Computed values

QSGW with the vertex run on CdNa2Ge2S6 (Cc), with r2SCAN cell and atomic positions finished: theoretical direct band gap = 4.35 eV
PBE+D3 run on B2 AlSc finished: formation energy from the elements = -0.47 eV/atom